crystal  space group  case  functional  remark  result
triclinic CaGe2O5  -  Re-on-Ge substitution (site 1 of 3), substitution level 1/8  r2SCAN+D3(BJ)-ATM  -  net spin magnetic moment per cell 3 μB; max. atomic spin moment m_s 1.668 μB
IrPd  Fddd  -  DFT (LDA)  -  calculated band gap E_g 0.0 eV
B4CeNi  I4/mmm  -  WC  -  density of electronic states g(E) within roughly 0.4 eV on either side of the Fermi level 0.870 states/eV per atom
CoCuInSb  Pmn21  -  hybrid DFT (HSE06)  -  density of electronic states g(E) within roughly 0.4 eV on either side of the Fermi level 0.324 states/eV per atom
CuGeNiZn2  P2/m  -  hybrid DFT (HSE06)  -  calculated band gap E_g 0.0 eV
MgPb2SSe2  Imm2  (100) surface, 8.1 Å film  hybrid DFT (HSE06)  -  VBM depth below vacuum 5.1 eV
cubic perovskite F3KV  -  -  PBEsol+U  not the ground state  calculated maximum gap around the Fermi energy 2.087 eV; calculated highest occupied to lowest unoccupied eigenvalue gap 2.087 eV
Cd3SSe2  P31m  P substituting for Se (site 2 of 2), 1 in 12  MS-B86bl  -  calculated maximum gap around the Fermi energy 1.093 eV; calculated highest occupied to lowest unoccupied eigenvalue gap 0.000 eV
GeO4Ti  -  (100)-oriented film, roughly 9 angstroms thick, using the ordered phase's crystallographic axes, outermost titanium atoms replaced by hafnium  DFT (PBEsol)  -  E_vac − E_CBM 3.9 eV
stannite Ag2CdGeSe4  I-42m  (100) surface, 14.7 Å film  HISS+SOC  -  calculated min. direct gap 1.627 eV
Ga2RuV5  P-4m2  neutral O in an interstitial position, 32-atom supercell, referenced to the pure elements  BEEF-vdW  doubtful: it includes the strain energy of another functional's geometry  E_f -1.9 eV
Cs2Li2Se4Th  C2/m  -  DFT (r2SCAN)  -  a-axis lattice constant 15.95 Å; length of lattice vector b 4.396 Å; lattice constant c 8.322 Å
PdPtZr6  Pm-3  neutral Pd-on-Zr antisite, periodic cell with 32 atoms  DFT (r2SCAN)  -  density of electronic states g(E) within roughly 0.4 eV on either side of the Fermi level 0.982 states/eV per atom
CsRbCd2OSe2  P-1  -  hybrid DFT (HSE06)  -  ΔE_f -1.1 eV atom⁻¹
Al2AsGa2Sb3  Cm  -  MS1  -  density of electronic states g(E) within roughly 0.4 eV on either side of the Fermi level 0.044 states/eV per atom
Ti2TaAl9  C2/m  (100) surface, 13.7 Å film  PET-MAD-S 1.6 (machine-learned potential)  -  surface formation energy 1.7 J/m2